Computed values

rhombohedral silver indium selenide [R-3m, rhombohedral], under biaxial strain of -1.5% in the (11-20) plane by r²SCAN => out-of-plane strain ε⊥ for the (11-20) orientation 1.377 %
LiNbO3-type zinc metastannate [R3c, rhombohedral], under biaxial strain of +3% in the (11-20) plane by r²SCAN => out-of-plane strain ε⊥ for the (11-20) orientation -2.536 %
trigonal InAlSb2 [P3m1, trigonal], under biaxial strain of +1.5% in the (11-20) plane by r²SCAN => out-of-plane strain ε⊥ for the (11-20) orientation -0.914 %
InAl5AsSb5 [P3m1], +1.5% biaxial strain in the (11-20) plane by HSE06 => out-of-plane strain ε⊥ for the (11-20) orientation -0.849 %
hexagonal molybdenum phosphide, under biaxial strain of +1.5% in the (11-20) plane by r²SCAN => out-of-plane strain ε⊥ for the (11-20) orientation -1.077 %
bromellite (beryllium oxide), under biaxial strain of -1.5% in the (11-20) plane by r²SCAN => out-of-plane strain ε⊥ for the (11-20) orientation 0.753 %
trigonal HfTaNbC3 [P3m1, trigonal], under biaxial strain of -1.2% in the (11-20) plane by r²SCAN => out-of-plane strain ε⊥ for the (11-20) orientation 0.710 %
InGaZnO4 [R3m], -1% biaxial strain in the (11-20) plane by r²SCAN => out-of-plane strain ε⊥ for the (11-20) orientation 1.083 %
MgIr2Sn2 [P-3m1], -0.75% biaxial strain in the (11-20) plane by r²SCAN => out-of-plane strain ε⊥ for the (11-20) orientation 0.736 %
D019 Mn3Ge, under biaxial strain of -2.4% in the (11-20) plane by r²SCAN => out-of-plane strain ε⊥ for the (11-20) orientation 0.995 %
NiAs-type scandium monotelluride, under biaxial strain of -1% in the (11-20) plane by r²SCAN => out-of-plane strain ε⊥ for the (11-20) orientation 1.041 %
trigonal CoNiCuAl3 [P3m1, trigonal], under biaxial strain of -0.8% in the (11-20) plane by r²SCAN => out-of-plane strain ε⊥ for the (11-20) orientation 0.494 %
AgTlSe2 [R-3m], +2.4% biaxial strain in the (11-20) plane by PBEsol => out-of-plane strain ε⊥ for the (11-20) orientation -2.532 %
rhombohedral Sn7Si [R3m, rhombohedral], under biaxial strain of -0.75% in the (11-20) plane by r²SCAN => out-of-plane strain ε⊥ for the (11-20) orientation 0.462 %
AlB2-type chromium diboride [P6/mmm, hexagonal], under biaxial strain of +2.25% in the (11-20) plane by r²SCAN => out-of-plane strain ε⊥ for the (11-20) orientation -0.793 %
hexagonal tungsten carbide, under biaxial strain of +1.5% in the (11-20) plane by r²SCAN => out-of-plane strain ε⊥ for the (11-20) orientation -0.782 %
BaSrAsI [R3m], +1.6% biaxial strain in the (11-20) plane by HSE06 => out-of-plane strain ε⊥ for the (11-20) orientation -0.932 %
rhombohedral Pb2MgSnTe4 [R3m, rhombohedral], under biaxial strain of +1% in the (11-20) plane by HSE06 => out-of-plane strain ε⊥ for the (11-20) orientation -0.866 %
trigonal Ge3Si2C [P3m1, trigonal], under biaxial strain of +0.8% in the (11-20) plane by r²SCAN => out-of-plane strain ε⊥ for the (11-20) orientation -0.431 %
trigonal SrMg2H6 [P-31m, trigonal], under biaxial strain of -2.25% in the (11-20) plane by HSE06 => out-of-plane strain ε⊥ for the (11-20) orientation 1.641 %
rhombohedral LaIrH6 [R-3m, rhombohedral], under biaxial strain of -2.4% in the (11-20) plane by r²SCAN => out-of-plane strain ε⊥ for the (11-20) orientation 1.431 %
trigonal Mg2Cd2SSe3 [P3m1, trigonal], under biaxial strain of -1% in the (11-20) plane by r²SCAN => out-of-plane strain ε⊥ for the (11-20) orientation 1.107 %
hexagonal diamond Si [P63/mmc], -2% biaxial strain in the (11-20) plane by HSE06 => out-of-plane strain ε⊥ for the (11-20) orientation 1.024 %
hexagonal zinc telluride [P6_422, hexagonal], under biaxial strain of -1.2% in the (11-20) plane by HSE06 => out-of-plane strain ε⊥ for the (11-20) orientation 0.953 %